DFT results

Q: What does r2SCAN+D4 give for Cs2USe4 in I4/mmm?
A: The electron effective mass m* is 0.73 m₀.

Q: What does SCAN+rVV10 give for Mg₄ZnGa in P4/mmm (-1.5% axial strain in the [100] direction)?
A: The DOS within ~0.2 eV of E_F is 0.367 states/eV per atom.

Q: What does vdW-DF-C09 give for Sn₅Ge₁₀Pb in P3m1?
A: The calculated E_gap is 0.00 eV.

Q: What does TASK give for Ta₂IrAl₅ in C2/m (+3.6% strain along [010], no Poisson relaxation)?
A: The DOS within ~0.2 eV of E_F is 0.449 states/eV per atom.